Calculated properties

formula & symmetry & case & method & remark & result \\
\hline
a shorted capacitor of tetragonal (P4mm) BaTiO3 (001) between Pt(001) electrodes & - & 17 cation planes thick, ending in BaO, fcc Pt strained to fit the film, abrupt single-domain model, with Sr in place of all the outermost cations at its top interface, polarized away from the top interface & RPBE on r²SCAN+rVV10 geometries & not checked against measurements & change in electron barrier height at the top interface relative to the stoichiometric interface 0.27 eV \\
aqueous cleavage of the Si-O bond of SiF-O at a corner of the cube Si8O12, whose other corners bear H (a cluster model of SiO2) by H3PO4 & - & 3 further explicit waters, etchant at 1 mol/L, associative path & LC-ωPBE-D3(BJ)/SMD//B3LYP-D4 & this method missed its lab check & ΔG(INT) vs. separated reactants (adduct, 25 °C) 49.8 kJ mol⁻¹; Gibbs free energy of TS2 (Si–O bond cleavage with 2 H transfers) relative to the separated reactants at 25 °C 68.7 kJ mol⁻¹ \\
C diffusion into the Ru(101̄1) surface & - & 1.5 C atoms/nm², from its most stable site on the surface to that up to 2.15 Å deep & BEEF-vdW on rescaled rev-vdW-DF2 geometries & the same calculation in rev-vdW-DF2 missed its lab check & overall electronic energy barrier (w/o ZPVE) 1.58 eV \\
zinc-blende ZnSe & F-43m & K on Zn's site & DD-RSH-CAM & a charge may not be stable; this method missed its lab check on levels & ZPL position for electron capture by a center of charge 0 2.14 eV; Franck–Condon relaxation energy on electron trapping by the 0 charge state 0.54 eV; average phonon energy for electron capture in charge state 0 20 meV; classical barrier height E_b for radiationless electron capture at defect charge 0 1.19 eV; emission maximum assuming radiative electron capture by a center of charge 0 1.60 eV; emission FWHM at 300 K for electron capture in charge state 0 0.40 eV \\
CaCuSn & Imm2 & r2SCAN structure, axes a < c < b & r2SCAN meta-GGA & - & ρ₀λ product along a (constant mean free path approximation) 16.3 ×10⁻¹⁶ Ω m²; ρ₀λ product along b (constant mean free path approximation) 41.6 ×10⁻¹⁶ Ω m²; (ρ₀λ)_c, constant mean free path 38.3 ×10⁻¹⁶ Ω m²; ρλ product (constant mean free path, from the direction-averaged conductivity) 26.9 ×10⁻¹⁶ Ω m² \\
low-cristobalite SiO₂(101) (single-silanol coverage: 4.9 nm⁻²) & - & band of the bend of OH bonded to Hf and Si (mixed with the Si-O stretch of O bonded to Hf and Si; 2 modes per cell) at the reacting site after the step O-HfI3* + NH3 → O-HfI2(NH2)* + HI (earlier: HfI4 binds at O-H and loses I as HI), 1.6 nm² cell & r²SCAN+rVV10 & not checked against measurements; the product may have lower forms & out-of-plane IR intensity per cell 580 km/mol \\
amorphous mixed oxide of indium, gallium and zinc in the atomic proportions 4:1:1 & - & Zn atom (bonded to 5 O at 1.94 to 2.20 Å), defect-free, quenched sample 5 & r2SCAN meta-GGA & such values missed their lab check; a learned potential made the glass & C_Q(⁶⁷Zn) 18.0 MHz; electric field gradient asymmetry parameter 0.74 \\
near-surface outward diffusion of atomic F in the Si-terminated PtSi(011) slab & - & axes b < a < c, 1.3 F atoms/nm², from its most stable site up to 2.37 Å deep to that on the surface & RPBE on rescaled rev-vdW-DF2 geometries & not checked against measurements; the saddle leads to a state with a displaced host atom & overall electronic energy barrier (w/o ZPVE) 1.21 eV \\
Pt(111) clean surface & - & reaction RuCp2 → C10H9Ru* + H* (dissociative adsorption), 1.07 nm² cell & rev-vdW-DF2//r²SCAN+rVV10 & r2SCAN+rVV10 missed its lab check on barriers; a barrierless path may exist; a higher saddle may lie on the way; a lower path may exist; its electronic state is in doubt; the saddle covers only a later part of the step; the saddle covers only part of the step & activation energy of the reverse reaction 0.38 eV \\
indium gallium oxide (amorphous, 1 In per 2 Ga) & - & O atom (bonded to 1 In and 3 Ga; 3.88 Å from the defect) at interstitial H (charge -1; as H on metal; nearest metals In at 1.8 Å, Ga at 1.9 Å, Ga at 2.6 Å, In at 2.7 Å and Ga at 3.2 Å) & r2SCAN meta-GGA & such values missed their lab check; a learned potential made the glass; usually not the lowest form at this charge & ¹⁷O NMR quadrupolar coupling parameter C_Q 2.27 MHz; electric field gradient asymmetry parameter 0.71 \\
HfSiO4 & I41/amd & La on Hf's site next to a vacancy of O, in its lowest form at each charge & HSE06 hybrid DFT & not checked against measurements & defect relaxation volume in charge state -1 at E_F = E_VBM 12.4 Å³; relaxation volume ΔV_rel of the -1 charge state, Fermi energy at the conduction band edge 8.4 Å³; biaxial strain coefficient of the formation energy ((001) plane, tensile strain positive) in charge state -1, Fermi energy at the valence-band maximum -227 meV/%; dE_f/dε for uniaxial stress ∥ [100] (ε > 0 in tension, q = -1, E_F = E_VBM, min. over orientations) -137 meV/%; max ∂E_form/∂ε for [100] uniaxial stress, tension positive, maximum taken over orientations, charge state q = -1, ε_F = VBM -79 meV/% \\
palladium diffusion along the CSL heterointerface of Cu(111) and β-phase Si₃N₄(0001) & - & matched at 9:1 surface cells, rotated by 0°, Si3N4 strained by -0.3% and -0.3% & RPBE & the same calculation in r2SCAN missed its lab check; an idealized interface & segregation energy from the energetically most favorable site in bulk copper (negative if exothermic) -0.12 eV \\